ordered Ta0.25Nb0.75O2 [P2/m, No. 10] by SevenNet-0 (machine-learned potential) => V/N 12.2 Å^3/atom
Cu4AlVO8 [P2/m, No. 10] by SevenNet-l3i5 (machine-learned potential) => V/N 10.4 Å^3/atom
ordered CsIn0.5Al0.5Cl3 [Fm-3m, No. 225] by LDA => V/N 28.1 Å^3/atom
Y2SbTe2S [P-3m1, No. 164] by r2SCAN => V/N 28.2 Å^3/atom